tetragonal ThB4 in P4/mbm
functional: r²SCAN
theoretical band gap: 0.0 eV

tetragonal MnAu2 in I4/mmm
functional: r²SCAN
density: 14.84 g/cm³
energy above competing phases: -13 meV/atom
cohesive energy: 3.66 eV/atom
states at Fermi level: 0.32 per eV per atom
measured: density 15.33 g/cm³ (body-centred tetragonal, powder, Debye-Scherrer X-ray diffraction)

CuRuO4 in Pnc2
functional: r²SCAN
shear modulus: 83 GPa
Young's modulus: 216 GPa

cubic YZr3N4 in Pm-3m
functional: r²SCAN
volume: 13 Å³ per atom

(110) orthorhombic BaAu3Sb surface in Cmcm
functional: r²SCAN
surface energy: 0.4 J/m²

(001) orthorhombic Ru2Si surface in Pnma
functional: r²SCAN
work function: 4.6 eV

tetragonal ZnSO4 in I-4
functional: r²SCAN
density: 2.99 g/cm³
energy above competing phases: 15 meV/atom
cohesive energy: 4.18 eV/atom
measured: ZnSO4 (Pnma): cohesive energy 2389 kJ/mol, or 4.1267 eV per atom (enthalpy of atomisation at 298.15 K); ZnSO4 (zinkosite, Pnma): density 3.883 g/cm³ (298 K)

monoclinic Al4C2SeS in Pc
functional: r²SCAN
theoretical band gap: 2.9 eV

orthorhombic PbCu2TeS2 in Cmc2_1
functional: PBEsol
shear modulus: 7 GPa
Young's modulus: 20 GPa

AgAlSnTe4 in I-4
functional: the RPA on the volume (on r2SCAN's orbitals)
volume by the RPA: 32.88 Å³ per atom

Ba4OCl6 in P63mc
functional: HSE06
theoretical least direct gap: 6.02 eV

orthorhombic LuGe in Cmcm
functional: r²SCAN
volume: 21 Å³ per atom

tetragonal Na4RuO4 in I4/m
functional: r²SCAN
shear modulus: 31 GPa
Young's modulus: 78 GPa

YScO3 in Pnma
functional: r2SCAN, harmonic
lowest optical phonon at Γ (negative if imaginary) by r2SCAN: 96 cm⁻¹
highest phonon at Γ without the LO shift by r2SCAN: 667 cm⁻¹
lowest phonon among the waves that double the cell (negative if imaginary) by r2SCAN: 43 cm⁻¹
most imaginary phonon (negative, or 0 if there is none) by r2SCAN: 0 cm⁻¹
top of the phonon spectrum by r2SCAN: 705 cm⁻¹
mean phonon frequency by r2SCAN: 340 cm⁻¹

tetragonal RuNbO4 in I4_1md, face: (1 0 0)
functional: the study of a magnetic slab (r2SCAN)
theoretical gap in one spin of a magnetic metal's face: 1.10 eV

SnTe in Cmcm
functional: HSE06
theoretical least direct gap: 0.86 eV
theoretical band gap with spin-orbit coupling: 0.12 eV
measured: SnTe (Fm-3m): band gap 0.18 eV; SnTe (phase not stated): band gap 0.3 eV (4.2 K, direct, band order inverted at L)